DFT results

| crystal | space group | case | functional | result |
|---|---|---|---|---|
| GeNi4O6 | #51 | (001) surface | r2SCAN | r2SCAN Ead(H2O) -0.79 eV |
| I2Mg3Te2 | #164 | (0001) surface | r2SCAN | ionisation energy 5.69 eV |